First-principles data

formula	space group	system	theory	result
polar orthorhombic HfO2	-	interstitial vanadium diffusion, +5 charge state	HSE06	barrier to migration in the [0 0 1] direction 2.18 eV
SrZr(BO3)2	R-3, #148	(10-14) surface, terminated by O over O and SrZrB2O2	r²SCAN	change in distance of the outermost O atoms from the slab midplane on relaxation -0.32 Å